Relaxed structures from a DFT study of CH3 adsorbed on Mo(110) precovered with 1.1 PhMe per nm²

They can include metastable forms and reference structures, such as a clean host or a free molecule. Learned potentials proposed many of the starting structures, and made any amorphous part.

A slab (C15H19Mo100), relaxed in rev-vdW-DF2 with the first 50 atoms held:
134
Lattice="13.6343 0 0 -4.5448 12.8545 0 0 0 25" pbc="T T F"
Mo 0 0 6
Mo 2.727 0 6
Mo 5.454 0 6
Mo 8.181 0 6
Mo 10.907 0 6
Mo -0.909 2.571 6
Mo 1.818 2.571 6
Mo 4.545 2.571 6
Mo 7.272 2.571 6
Mo 9.998 2.571 6
Mo -1.818 5.142 6
Mo 0.909 5.142 6
Mo 3.636 5.142 6
Mo 6.363 5.142 6
Mo 9.089 5.142 6
Mo -2.727 7.713 6
Mo 0 7.713 6
Mo 2.727 7.713 6
Mo 5.454 7.713 6
Mo 8.181 7.713 6
Mo -3.636 10.284 6
Mo -0.909 10.284 6
Mo 1.818 10.284 6
Mo 4.545 10.284 6
Mo 7.272 10.284 6
Mo 0.909 1.286 8.226
Mo 3.636 1.286 8.226
Mo 6.363 1.286 8.226
Mo 9.089 1.286 8.226
Mo 11.816 1.286 8.226
Mo 0 3.856 8.226
Mo 2.727 3.856 8.226
Mo 5.454 3.856 8.226
Mo 8.181 3.856 8.226
Mo 10.907 3.856 8.226
Mo -0.909 6.427 8.226
Mo 1.818 6.427 8.226
Mo 4.545 6.427 8.226
Mo 7.272 6.427 8.226
Mo 9.999 6.427 8.226
Mo -1.818 8.998 8.226
Mo 0.909 8.998 8.226
Mo 3.636 8.998 8.226
Mo 6.363 8.998 8.226
Mo 9.089 8.998 8.226
Mo -2.727 11.569 8.226
Mo 0 11.569 8.226
Mo 2.727 11.569 8.226
Mo 5.454 11.569 8.226
Mo 8.181 11.569 8.226
Mo 1.808 2.573 10.449
Mo 7.273 2.571 10.433
Mo 12.729 2.557 10.438
Mo 9.089 5.15 10.437
Mo -2.724 7.726 10.444
Mo 2.742 7.719 10.439
Mo -0.917 10.274 10.444
Mo 7.264 10.283 10.448
Mo 0.911 12.85 10.437
Mo 0.002 0 10.454
Mo 8.176 0.02 10.457
Mo 4.557 2.568 10.471
Mo 9.992 2.573 10.476
Mo -1.818 5.146 10.479
Mo 0.907 5.141 10.457
Mo 6.37 5.121 10.456
Mo 3.63 5.153 10.453
Mo 0.011 7.705 10.479
Mo 5.477 7.699 10.46
Mo 8.197 7.712 10.45
Mo 1.798 10.281 10.455
Mo 4.524 10.294 10.461
Mo 9.99 10.289 10.468
Mo -1.81 12.849 10.468
Mo 6.369 12.85 10.452
Mo 9.124 1.244 12.58
Mo 0.906 1.302 12.603
Mo 3.593 1.321 12.613
Mo 11.834 1.29 12.604
Mo 2.778 3.819 12.588
Mo 10.941 3.81 12.593
Mo 0.032 3.878 12.643
Mo 5.437 3.887 12.588
Mo 4.496 6.435 12.585
Mo -0.921 6.453 12.609
Mo -1.817 9.002 12.571
Mo 0.925 8.998 12.578
Mo 3.637 8.97 12.584
Mo 6.351 9.017 12.578
Mo 9.063 9.01 12.585
Mo -2.743 11.572 12.588
Mo 5.487 11.554 12.59
Mo 8.181 11.578 12.604
Mo 6.373 1.26 12.662
Mo 8.177 3.878 12.662
Mo 1.81 6.385 12.651
Mo 9.985 6.425 12.688
Mo 7.244 6.451 12.746
Mo 2.754 11.54 12.738
Mo 0.009 11.578 12.683
C 0.286 5.583 14.365
C 4.806 0.495 14.62
C 9.725 4.628 14.618
C 7.264 0.255 14.802
C 6.109 1.112 14.845
C 8.422 4.01 14.842
H 0.237 4.523 14.752
C 7.265 4.867 14.79
H 1.273 5.972 14.754
C 8.715 6.883 14.832
C 1.266 11.096 14.831
H 3.93 1.129 14.889
H 10.599 3.993 14.886
C 9.891 6.057 14.866
C 7.361 6.327 14.917
C 2.62 11.65 14.917
C 0.093 11.922 14.866
H -0.479 6.141 14.952
H 8.222 0.679 15.138
H 6.308 4.44 15.126
H 8.82 7.918 15.185
H 1.161 10.058 15.175
H 6.171 2.084 15.339
H 8.36 3.038 15.338
H -0.82 11.552 15.335
H 10.789 6.426 15.365
H 5.325 6.685 15.572
H 6.365 8.126 15.607
H 3.619 9.843 15.585
H 4.657 11.286 15.573
C 6.348 7.038 15.786
C 3.634 10.929 15.778
H 6.559 6.859 16.858
H 3.419 11.092 16.852

A slab (C15H19Mo100), relaxed in rev-vdW-DF2 with the first 50 atoms held:
134
Lattice="13.6343 0 0 -4.5448 12.8545 0 0 0 25" pbc="T T F"
Mo 0 0 6
Mo 2.727 0 6
Mo 5.454 0 6
Mo 8.181 0 6
Mo 10.907 0 6
Mo -0.909 2.571 6
Mo 1.818 2.571 6
Mo 4.545 2.571 6
Mo 7.272 2.571 6
Mo 9.998 2.571 6
Mo -1.818 5.142 6
Mo 0.909 5.142 6
Mo 3.636 5.142 6
Mo 6.363 5.142 6
Mo 9.089 5.142 6
Mo -2.727 7.713 6
Mo 0 7.713 6
Mo 2.727 7.713 6
Mo 5.454 7.713 6
Mo 8.181 7.713 6
Mo -3.636 10.284 6
Mo -0.909 10.284 6
Mo 1.818 10.284 6
Mo 4.545 10.284 6
Mo 7.272 10.284 6
Mo 0.909 1.286 8.226
Mo 3.636 1.286 8.226
Mo 6.363 1.286 8.226
Mo 9.089 1.286 8.226
Mo 11.816 1.286 8.226
Mo 0 3.856 8.226
Mo 2.727 3.856 8.226
Mo 5.454 3.856 8.226
Mo 8.181 3.856 8.226
Mo 10.907 3.856 8.226
Mo -0.909 6.427 8.226
Mo 1.818 6.427 8.226
Mo 4.545 6.427 8.226
Mo 7.272 6.427 8.226
Mo 9.999 6.427 8.226
Mo -1.818 8.998 8.226
Mo 0.909 8.998 8.226
Mo 3.636 8.998 8.226
Mo 6.363 8.998 8.226
Mo 9.089 8.998 8.226
Mo -2.727 11.569 8.226
Mo 0 11.569 8.226
Mo 2.727 11.569 8.226
Mo 5.454 11.569 8.226
Mo 8.181 11.569 8.226
Mo 8.176 0.003 10.438
Mo 1.819 2.586 10.433
Mo 10.003 2.585 10.449
Mo 3.632 5.137 10.442
Mo -2.719 7.711 10.439
Mo 5.457 7.717 10.447
Mo 7.264 10.28 10.429
Mo 2.714 0.003 10.465
Mo -0.901 2.567 10.459
Mo 4.559 2.557 10.469
Mo 7.292 2.574 10.457
Mo 6.357 5.15 10.459
Mo 9.078 5.133 10.456
Mo 11.795 5.143 10.455
Mo 0.89 5.155 10.469
Mo -0.005 7.732 10.456
Mo 2.737 7.711 10.46
Mo 8.191 7.711 10.466
Mo -3.63 10.286 10.475
Mo -0.898 10.294 10.454
Mo 1.813 10.269 10.455
Mo 4.537 10.291 10.467
Mo 0.915 12.833 10.453
Mo 6.353 12.853 10.469
Mo 9.086 12.85 10.451
Mo 0.88 1.265 12.649
Mo 3.615 1.308 12.572
Mo 11.784 1.328 12.57
Mo 0.033 3.813 12.583
Mo 2.716 3.844 12.61
Mo 5.41 3.886 12.583
Mo 8.145 3.875 12.58
Mo 10.924 3.852 12.585
Mo 1.857 6.399 12.579
Mo 4.54 6.419 12.62
Mo 7.237 6.435 12.587
Mo 0.934 8.973 12.579
Mo 3.658 8.977 12.587
Mo 6.363 8.997 12.601
Mo 9.043 9.015 12.589
Mo 5.521 11.539 12.609
Mo -2.706 11.573 12.613
Mo -0.017 11.599 12.581
Mo 8.192 11.611 12.646
Mo 6.337 1.302 12.744
Mo 9.069 1.28 12.684
Mo -0.88 6.405 12.745
Mo 10.011 6.43 12.679
Mo -1.817 8.991 12.682
Mo 2.729 11.576 12.674
C -3.909 12.417 14.377
C 10.23 8.163 14.627
C 4.305 12.385 14.625
H 0.675 0.625 14.759
C 7.808 1.769 14.829
C 11.272 5.921 14.809
C -0.939 7.956 14.811
H 8.737 12.024 14.756
C 1.841 12.587 14.801
C 8.995 0.961 14.867
C 6.463 1.194 14.92
C -1.016 6.495 14.916
C 10.083 6.731 14.86
C -2.108 8.794 14.86
H 9.344 8.777 14.898
C 3.011 11.75 14.851
H 5.19 11.765 14.895
H -3.134 11.883 14.973
H 11.181 4.878 15.148
H 0.893 12.143 15.138
H 7.897 2.81 15.17
H 0.007 8.397 15.156
H 9.903 1.349 15.333
H 9.179 6.343 15.333
H 2.959 10.769 15.328
H -2.053 9.762 15.36
H 4.419 1.534 15.564
H 5.44 2.986 15.593
H 0.004 4.699 15.581
H 1.02 6.155 15.586
C 5.438 1.899 15.779
C 0 5.783 15.781
H 5.647 1.73 16.853
H -0.226 5.938 16.854

A slab (C15H19Mo100), relaxed in rev-vdW-DF2 with the first 50 atoms held:
134
Lattice="13.6343 0 0 -4.5448 12.8545 0 0 0 25" pbc="T T F"
Mo 0 0 6
Mo 2.727 0 6
Mo 5.454 0 6
Mo 8.181 0 6
Mo 10.907 0 6
Mo -0.909 2.571 6
Mo 1.818 2.571 6
Mo 4.545 2.571 6
Mo 7.272 2.571 6
Mo 9.998 2.571 6
Mo -1.818 5.142 6
Mo 0.909 5.142 6
Mo 3.636 5.142 6
Mo 6.363 5.142 6
Mo 9.089 5.142 6
Mo -2.727 7.713 6
Mo 0 7.713 6
Mo 2.727 7.713 6
Mo 5.454 7.713 6
Mo 8.181 7.713 6
Mo -3.636 10.284 6
Mo -0.909 10.284 6
Mo 1.818 10.284 6
Mo 4.545 10.284 6
Mo 7.272 10.284 6
Mo 0.909 1.286 8.226
Mo 3.636 1.286 8.226
Mo 6.363 1.286 8.226
Mo 9.089 1.286 8.226
Mo 11.816 1.286 8.226
Mo 0 3.856 8.226
Mo 2.727 3.856 8.226
Mo 5.454 3.856 8.226
Mo 8.181 3.856 8.226
Mo 10.907 3.856 8.226
Mo -0.909 6.427 8.226
Mo 1.818 6.427 8.226
Mo 4.545 6.427 8.226
Mo 7.272 6.427 8.226
Mo 9.999 6.427 8.226
Mo -1.818 8.998 8.226
Mo 0.909 8.998 8.226
Mo 3.636 8.998 8.226
Mo 6.363 8.998 8.226
Mo 9.089 8.998 8.226
Mo -2.727 11.569 8.226
Mo 0 11.569 8.226
Mo 2.727 11.569 8.226
Mo 5.454 11.569 8.226
Mo 8.181 11.569 8.226
Mo 0.007 0.003 10.438
Mo 8.179 0.011 10.433
Mo 5.457 7.704 10.434
Mo -0.9 10.262 10.449
Mo 1.815 10.287 10.439
Mo 7.274 10.28 10.439
Mo 9.987 10.307 10.45
Mo 1.807 2.566 10.456
Mo 4.542 2.571 10.454
Mo 7.265 2.571 10.467
Mo 9.997 2.574 10.457
Mo 12.719 2.557 10.452
Mo -1.807 5.144 10.463
Mo 0.912 5.143 10.463
Mo 3.641 5.147 10.457
Mo 6.372 5.143 10.467
Mo 9.096 5.142 10.457
Mo 0 7.702 10.452
Mo 2.726 7.725 10.457
Mo 8.162 7.718 10.453
Mo 10.887 7.734 10.471
Mo 4.545 10.285 10.469
Mo -1.798 12.835 10.475
Mo 6.371 12.85 10.464
Mo 0.925 12.85 10.451
Mo 0.895 1.317 12.588
Mo 3.617 1.306 12.589
Mo 6.352 1.291 12.592
Mo 9.108 1.297 12.58
Mo 11.829 1.319 12.584
Mo 2.789 3.807 12.592
Mo 0.023 3.875 12.636
Mo 5.465 3.858 12.611
Mo 8.178 3.852 12.605
Mo 10.899 3.867 12.599
Mo -0.92 6.439 12.621
Mo 1.815 6.366 12.614
Mo 4.517 6.41 12.585
Mo 7.286 6.416 12.59
Mo 10.022 6.393 12.584
Mo 3.655 8.946 12.58
Mo -1.814 8.999 12.571
Mo -2.734 11.574 12.568
Mo 5.429 11.616 12.582
Mo 0.908 9.034 12.684
Mo 6.366 9 12.668
Mo 9.113 8.981 12.749
Mo -0.027 11.594 12.75
Mo 2.728 11.57 12.667
Mo 8.176 11.551 12.686
C 0.304 5.586 14.355
C 2.494 9.816 14.622
C 6.588 10.763 14.629
H 1.295 5.965 14.739
H 0.237 4.538 14.764
C 7.576 8.492 14.797
C 6.408 9.331 14.85
C 9.038 10.498 14.846
C 2.687 11.245 14.847
C 1.526 12.095 14.788
H -0.475 6.16 14.916
C 8.933 9.039 14.924
C 1.184 9.225 14.872
H 3.352 9.165 14.892
C 0.05 10.104 14.856
H 5.726 11.408 14.895
C 7.893 11.363 14.875
C 0.165 11.559 14.924
H 6.198 0.279 15.129
H 7.458 7.454 15.139
H -0.902 9.691 15.207
H -3.646 10.92 15.194
H 5.51 8.956 15.342
H 3.585 11.611 15.347
H 7.966 12.347 15.341
H 1.108 8.251 15.359
H 3.784 0.551 15.583
H 9.871 7.205 15.598
H -2.695 8.62 15.646
H -1.836 11.999 15.648
C 9.902 8.287 15.809
C -0.797 12.326 15.803
H 9.655 8.439 16.877
H -0.547 12.184 16.872

A slab (C15H19Mo100), relaxed in rev-vdW-DF2 with the first 50 atoms held:
134
Lattice="13.6343 0 0 -4.5448 12.8545 0 0 0 25" pbc="T T F"
Mo 0 0 6
Mo 2.727 0 6
Mo 5.454 0 6
Mo 8.181 0 6
Mo 10.907 0 6
Mo -0.909 2.571 6
Mo 1.818 2.571 6
Mo 4.545 2.571 6
Mo 7.272 2.571 6
Mo 9.998 2.571 6
Mo -1.818 5.142 6
Mo 0.909 5.142 6
Mo 3.636 5.142 6
Mo 6.363 5.142 6
Mo 9.089 5.142 6
Mo -2.727 7.713 6
Mo 0 7.713 6
Mo 2.727 7.713 6
Mo 5.454 7.713 6
Mo 8.181 7.713 6
Mo -3.636 10.284 6
Mo -0.909 10.284 6
Mo 1.818 10.284 6
Mo 4.545 10.284 6
Mo 7.272 10.284 6
Mo 0.909 1.286 8.226
Mo 3.636 1.286 8.226
Mo 6.363 1.286 8.226
Mo 9.089 1.286 8.226
Mo 11.816 1.286 8.226
Mo 0 3.856 8.226
Mo 2.727 3.856 8.226
Mo 5.454 3.856 8.226
Mo 8.181 3.856 8.226
Mo 10.907 3.856 8.226
Mo -0.909 6.427 8.226
Mo 1.818 6.427 8.226
Mo 4.545 6.427 8.226
Mo 7.272 6.427 8.226
Mo 9.999 6.427 8.226
Mo -1.818 8.998 8.226
Mo 0.909 8.998 8.226
Mo 3.636 8.998 8.226
Mo 6.363 8.998 8.226
Mo 9.089 8.998 8.226
Mo -2.727 11.569 8.226
Mo 0 11.569 8.226
Mo 2.727 11.569 8.226
Mo 5.454 11.569 8.226
Mo 8.181 11.569 8.226
Mo 13.628 0.003 10.442
Mo 1.812 2.573 10.438
Mo 7.277 2.57 10.44
Mo 0.902 5.13 10.45
Mo 9.091 5.137 10.443
Mo -2.723 7.709 10.445
Mo 4.559 10.292 10.444
Mo 7.272 10.287 10.446
Mo 0.913 12.853 10.434
Mo 2.712 0.018 10.468
Mo 8.164 0.008 10.458
Mo -0.893 2.561 10.457
Mo 4.557 2.555 10.469
Mo 9.998 2.574 10.457
Mo 3.633 5.131 10.457
Mo 6.377 5.134 10.459
Mo 11.813 5.141 10.454
Mo 0.007 7.718 10.469
Mo 2.728 7.708 10.459
Mo 5.449 7.725 10.453
Mo 8.182 7.713 10.466
Mo -0.915 10.296 10.451
Mo 1.826 10.276 10.473
Mo 9.985 10.292 10.463
Mo 6.363 12.85 10.458
Mo 3.636 1.292 12.535
Mo 9.093 1.27 12.632
Mo 11.815 1.298 12.635
Mo 0.009 3.916 12.569
Mo 2.723 3.885 12.574
Mo 10.956 3.888 12.554
Mo 4.6 6.393 12.585
Mo 10.006 6.437 12.591
Mo -0.917 6.455 12.588
Mo 1.844 6.461 12.639
Mo 7.268 6.46 12.568
Mo 3.624 8.948 12.639
Mo -1.811 8.986 12.603
Mo 0.878 9.008 12.638
Mo 6.337 8.979 12.59
Mo 9.104 8.956 12.561
Mo 2.719 11.53 12.557
Mo 5.404 11.525 12.556
Mo -2.71 11.551 12.647
Mo 0.009 11.563 12.572
Mo 0.913 1.298 12.726
Mo 6.36 1.274 12.732
Mo 5.448 3.866 12.654
Mo 8.196 3.872 12.716
Mo 8.169 11.547 12.706
C 2.108 8.146 14.366
C 12.194 0.125 14.768
C 7.867 1.258 14.771
C 13.045 1.31 14.77
C 8.713 2.447 14.769
C 5.855 2.69 14.771
C 6.699 3.881 14.789
H 2.067 7.09 14.759
H 3.086 8.551 14.757
C -3.979 11.533 14.779
C -3.13 12.721 14.759
C 0.846 1.191 14.941
C 6.432 1.368 14.947
C 8.125 3.753 14.932
H 1.32 8.695 14.935
C 8.23 11.669 14.923
H 11.163 0.237 15.117
H 8.311 0.325 15.134
H 12.607 2.244 15.138
H 9.745 2.339 15.115
H 4.831 2.806 15.141
H 6.253 4.814 15.143
H -3.538 10.599 15.137
H -2.106 12.598 15.126
H 8.692 4.545 15.421
H 7.659 10.879 15.41
H 4.638 0.369 15.626
H 2.648 2.175 15.621
H 1.207 3.214 15.62
H 1.541 12.193 15.615
C 5.723 0.36 15.816
C 1.563 2.19 15.814
H 5.887 0.583 16.887
H 1.401 1.961 16.884
